DFT results

Crystal & Symmetry & Method & Calculated direct gap E$_g$,dir [eV] \\
\hline
Al2GaP2As & P3m1 & GW (G0W0@LDA) & 2.041 \\
trigonal Ca1 Hf1 Mo1 O6 & P312, No. 149 & HSE06@PBE & 4.676 \\